DFT results

CuGaTeSe in R3m, #160
functional: r²SCAN+rVV10
Fermi-level density of states g(E_F) in the presence of SOC: 0.18 per eV per atom